Calculated properties

AcBr2I [Cmcm], (100) surface, 9.6 Å film by TASK → conduction band minimum below the vacuum level 1.67 eV
Ca4GeS5, (100) film, about 9 Å thick (on the ordered crystal's own axes), with Cd for the outermost Ca by AM05 → conduction band minimum below the vacuum level 3.53 eV